Compound & Symmetry & Method & Volume per atom [Å³/atom] \\
\hline
rhombohedral Al2PSb & R3m & DFT (LDA) & 24.0 \\
rhombohedral Ga3In4Sb7 & R3m & DFT (PBEsol) & 32.0 \\